compound; space group; method; computed band gap [eV]
Al₃FeLa; Pm3̄m; HSE06; 0.00